CsTh2(PO4)3 (space group C2/c); r²SCAN; E(VB) − E(VB−1): 0.00 eV